DFT results

We ran HISS on V_O near the GeO2/Ge(110) interface (4.4 Å into the amorphous GeO2 from interface 1, at a site bonded to 2 Ge, Fermi level at the VBM of Ge, against O2 molecules) (remark: one site in one model; not checked against measurements) and found that its ΔEf, charge state +2 is 4.07 eV, its ΔEf, charge state +1 is 4.28 eV and its ΔEf, charge state 0 is 3.30 eV. We ran hybrid DFT (HSE06) on V_O near the a-SiO2/β-Ga2O3(-201) interface (1.7 Å into the β-Ga2O3 from interface 1, at a site bonded to 3 Ga, Fermi level at the VBM of β-Ga2O3, against O2 molecules) (remark: one site in one model; a nearby site is lower; a lower state of another sort isn't counted; not converged with the cell's size; not checked against measurements) and found that its ΔEf, charge state +2 is -2.02 eV. When Ni(CH3C(O)CHC(CH2)O) adsorbate on NiAl(100) with Al termination is calculated with rev-vdW-DF2 (remark: this method missed its lab check), the formation energy taking Ni(s), CH4(g), H2O(g) and H2(g) as the reference states is 1.57 eV. When CH2CH2OH adsorbed on Ru(0001) precovered with 2.9 CH2CHCH2 per nm² (1.02 nm² cell) is calculated with rev-vdW-DF2 (remark: this method missed its lab check on clean surfaces), the formation energy relative to CH4(g), H2O(g) and H2(g) is 1.48 eV and the change in E_ads with respect to the pristine surface (positive = less strongly bound) is 0.28 eV. When near-interfacial H_i defect in an a-La2O3/a-SiO2 stack (2.4 Å into the amorphous SiO2 from interface 1, bonded to 1 O at charge +1, bonded to 1 Si at charge -1, Fermi level at the VBM of amorphous La2O3, against H2 molecules) is calculated with DFT (r2SCAN) (remark: one site in one model; not checked against measurements), the ΔEf, charge state +1 is -0.65 eV and the ΔEf, charge state 0 is 2.22 eV. We ran hybrid DFT (HSE06) on near-interface V_Ga, fully strained (pseudomorphic) Al0.5Ga0.5N on GaN(0001) (1.6 Å into the Al0.5Ga0.5N from interface 1, the Ga face, (0001), of GaN against Al0.5Ga0.5N, at a site bonded to 4 N, Fermi level at the VBM of GaN, against α-Ga) (remark: one site in one model; the defect moves or rebonds away from this site; a hybrid's energy for a metal is a doubtful reference; not checked against measurements) and found that its ΔEf, charge state +3 is 5.59 eV and its ΔEf, charge state +2 is 6.53 eV. When an O vacancy in amorphous In-Ta oxide (In:Ta = 5:1) (mean over 3 sites with 3 In + 1 Ta around the O site, Fermi level at the conduction band minimum, against ½O2) is calculated with hybrid DFT (HSE06) (remark: a learned potential made the glass; not checked against measurements; single trapped electrons weren't searched, and may be lower in hybrids), the ΔEf (charge +2) is 2.05 eV. We ran rev-vdW-DF2 on CH3CH* on Al/Ru-terminated RuAl(110) (remark: this method missed its lab check; some starts fell apart, so it may be short-lived) and found that its reaction energy of formation from gaseous CH4 and gaseous H2 is 1.14 eV. When Hf(CH3NCH2)(N(CH3)2)2Cp adsorbed on Hf/N-terminated HfN(100) is calculated with optB88-vdW//rev-vdW-DF2 (remark: the same calculation in rev-vdW-DF2 missed its lab check; some starts fell apart, so it may be short-lived), the formation energy taking Hf(s), CH4(g), NH3(g) and H2(g) as the reference states is 5.62 eV. When atomic Si adsorbed on Si-terminated Mo3Si(110) precovered with 8.9 C per nm² (1.35 nm² cell) is calculated with RPBE//rev-vdW-DF2 (remark: the same calculation in rev-vdW-DF2 missed its lab check on clean surfaces; the surface itself rearranges; the layer rearranges into a higher form than its reference, and a lower one may exist; an adsorbed atom has sunk below the surface; an adsorbed state may be short-lived; may include a further rebuilding of the surface), the reaction energy of formation from gaseous SiH4 and gaseous H2 is 0.62 eV and the change in E_ads with respect to the pristine surface (positive = less strongly bound) is 0.92 eV. We ran DFT (r2SCAN) on a Ga vacancy near the Al2O3/As-terminated In0.5Ga0.5As(001) interface (2.4 Å into the In0.5Ga0.5As from interface 2, the lower As-terminated (001) face of In0.5Ga0.5As against Al2O3, at a site bonded to 4 As, Fermi level at the VBM of In0.5Ga0.5As, against α-Ga) (remark: one site in one model; not converged with the cell's size; not checked against measurements) and found that its ΔEf, charge state -2 is 3.73 eV and its ΔEf, charge state -3 is 4.27 eV. When Zn replacing Al near the interface of an amorphous Al2O3 layer on amorphous InGa3Zn2O8 (5.2 Å into the amorphous Al2O3 from interface 1, at a site bonded to 6 O, Fermi level at the VBM of amorphous InGa3Zn2O8, against hcp Zn and fcc Al) is calculated with hybrid DFT (HSE06) (remark: one site in one model; a hybrid's energy for a metal is a doubtful reference; not checked against measurements), the ΔEf, charge state 0 is 6.38 eV and the ΔEf, charge state -1 is 7.76 eV. When cyclo[CH2CH2CH2CH2CH2CH]/C54-TiSi2(131), Si/Ti termination, axes a < b < c is calculated with r2SCAN+rVV10//rev-vdW-DF2 (remark: the same calculation in rev-vdW-DF2 missed its lab check), the reaction energy of formation from gaseous CH4 and gaseous H2 is 3.97 eV. We ran DFT (r2SCAN) on a silicon monovacancy near the interface of Si2N2O with the (001) face of silicon (3.5 Å into the Si from interface 2, at a site bonded to 4 Si, Fermi level at the VBM of Si, against Si) (remark: one site in one model; includes a wider rearrangement of the stack; the carrier is trapped on other atoms nearby; not checked against measurements) and found that its ΔEf, charge state -1 is 3.05 eV. We ran hybrid DFT (HSE06) on the C-on-Si substitutional center near the interface of SiO2 with the polar basal planes of 4H-SiC (0.9 Å into the amorphous SiO2 from interface 2, the C face, (000-1), of 4H-SiC against SiO2, at a site bonded to 1 C + 3 O, Fermi level at the VBM of 4H-SiC, against graphite and Si) (remark: one site in one model; not checked against measurements) and found that its ΔEf, charge state 0 is 4.94 eV, its ΔEf, charge state -1 is 10.05 eV and its ΔEf, charge state -2 is 13.89 eV. When interstitial nitrogen near the interface of SiO2 on Si3N4 (3.1 Å into the amorphous Si3N4 from interface 1, bonded to 1 N + 2 Si at charge +1, bonded to 3 Si at charge -3, Fermi level at the VBM of amorphous Si3N4, against N2 molecules) is calculated with hybrid DFT (HSE06) (remark: one site in one model; not checked against measurements), the ΔEf, charge state +1 is 0.71 eV, the ΔEf, charge state 0 is 1.58 eV, the ΔEf, charge state -1 is 3.15 eV, the ΔEf, charge state -2 is 6.52 eV and the ΔEf, charge state -3 is 9.62 eV. When CH2 adsorbed on the Si-terminated (011) surface of MnP-type RhSi (axes b < a < c) with 12.6 Si per nm² adsorbed beforehand (1.58 nm² cell) is calculated with optB88-vdW//rev-vdW-DF2 (remark: the same calculation in rev-vdW-DF2 missed its lab check on clean surfaces; the search may have missed a lower arrangement of the layer), the reaction energy of formation from gaseous CH4 and gaseous H2 is 0.15 eV and the change in E_ads with respect to the pristine surface (positive = less strongly bound) is -0.76 eV. When Ni(NO) adsorbed on the (010) surface of NiSi with mixed Ni/Si termination (lattice parameters b < a < c) is calculated with rev-vdW-DF2 (remark: this method missed its lab check), the formation energy taking Ni(s), NH3(g), H2O(g) and H2(g) as the reference states is 1.68 eV. When Ir(CH3NC(CH3)NCH2)(CO)2 adsorbed on Ir(111) precovered with 23.6 B per nm² (1.61 nm² cell) is calculated with rev-vdW-DF2 (remark: this method missed its lab check on clean surfaces; the surface itself rearranges; the search may have missed a lower arrangement of the layer), the formation energy referenced to solid Ir and gas-phase CH4, NH3, H2O and H2 is 4.27 eV and the change in E_ads with respect to the pristine surface (positive = less strongly bound) is -1.58 eV. We ran HISS on N replacing O near the interface of an amorphous Al2O3 layer on amorphous In3GaZn2O8 (0.2 Å into the amorphous Al2O3 from interface 1, at a site bonded to 3 Al, Fermi level at the VBM of amorphous In3GaZn2O8, against N2 molecules and O2 molecules) (remark: one site in one model; not converged with the cell's size; not checked against measurements) and found that its ΔEf, charge state +2 is 1.55 eV. When an Al vacancy near the interface of Al2O3 on Al0.25Ga0.75N(0001) (3.4 Å into the Al0.25Ga0.75N from interface 1, the Ga face, (0001), of Al0.25Ga0.75N against Al2O3, at a site bonded to 4 N, Fermi level at the VBM of Al0.25Ga0.75N, against fcc Al) is calculated with HISS (remark: one site in one model; a hybrid's energy for a metal is a doubtful reference; not checked against measurements), the ΔEf, charge state 0 is 9.69 eV, the ΔEf, charge state -1 is 11.53 eV, the ΔEf, charge state -2 is 13.90 eV and the ΔEf, charge state -3 is 16.90 eV. We ran HSE06+D3(BJ) on a single O vacancy near where noncrystalline Al2O3 meets the (001) face of SnO (2.6 Å into the amorphous Al2O3 from interface 2, at a site bonded to 3 Al, Fermi level at the VBM of SnO, against O2 molecules) (remark: one site in one model; not checked against measurements) and found that its ΔEf, charge state +1 is 6.38 eV and its ΔEf, charge state 0 is 6.13 eV. When atomic Al adsorbed on Al/Rh-terminated RhAl(110) precovered with 5.9 Cl per nm² (1.01 nm² cell) is calculated with optB88-vdW//rev-vdW-DF2 (remark: the same calculation in rev-vdW-DF2 missed its lab check on clean surfaces; an adsorbed state may be short-lived), the E_form relative to bulk Al is -0.18 eV and the change in E_ads with respect to the pristine surface (positive = less strongly bound) is 0.46 eV. We ran rev-vdW-DF2 on SiH3SiH2 adsorbed on Si-terminated CoSi2(111) precovered with 2.7 (Cp) per nm² (1.49 nm² cell) (remark: this method missed its lab check on clean surfaces; the layer rearranges into a higher form than its reference, and a lower one may exist; the search may have missed a lower arrangement of the layer) and found that its reaction energy of formation from gaseous SiH4 and gaseous H2 is -0.46 eV.